AlN(10-10), with one NH2 on each top Al and one H on each top N, band of the rock of NH2 bonded to Al (mixed with the Al-N stretch of NH2 bonded to Al; 2 modes per cell) at the reacting site after the step N-H* + MoO2Cl2 → N-MoO2Cl* + HCl, 0.9 nm² cell
functional: r2SCAN+rVV10
remark: not checked against measurements; the product may have lower forms
infrared intensity per cell for polarization perpendicular to the surface: 15 km/mol

Si(111) surface with every top-layer Si capped by one OH, after 5.2 OH per nm² are exchanged for F, removal of one surface atom as SiF2(g), 1.15 nm² cell
functional: r2SCAN+rVV10
remark: not checked against measurements; an upper bound
E_removal (easiest site found, any ligands from the surface): 5.24 eV